An O atom (bonded to 1 In and 2 Ga; 3.41 Å from the defect) at interstitial H (charge +1; as a hydroxyl; nearest metals Ga at 2.4 Å, Zn at 2.6 Å, Ga at 2.6 Å, In at 2.7 Å and In at 2.7 Å) in a-InGaZnO4 cooled at a rate of 270 × 10¹² K/s was studied in DFT-r2SCAN (remark: not checked against measurements; a learned potential made the glass; without the cell's charged background, about 0.2 eV higher per unit of positive charge; with the core hole its sign may differ), where its initial-state contribution to the O 1s binding energy shift from the average over O atoms in the defect-free film equals 0.44 eV and its ΔEB(O 1s, initial state) with respect to the same site in the defect-free cell equals 0.15 eV.